DFT results

We ran MACE-MPA-0 (machine-learned potential) on Ca2ZrTiO4S2 (I4mm) and found that its second-order elastic constant C44 is 27.58 GPa.